Simulation summary

RbAuSeS2 in C2/c, (001) surface, 13.7 Å film | sX-LDA | theoretical electronic band gap: 2.20 eV
tetragonal Sr2Cu2ZnO2S2 in I4/mmm | DFT-r2SCAN | formation enthalpy: -1.66 eV atom⁻¹
orthorhombic BaSn2O3 in Imma | SevenNet-l3i5 (machine-learned potential) (remark: doubtful: it relaxed to a cell whose proportions differ from the given one's by over 8%) | average volume per atom: 23.0 A^3/atom
monoclinic MoVSe2Te2 in Pm | v2-sregTM | density of states within about 0.4 eV of the Fermi energy: 0.534 states/eV per atom | spin polarisation near the Fermi level: -18.10 % | maximum atom-resolved spin moment: 0.749 μ_B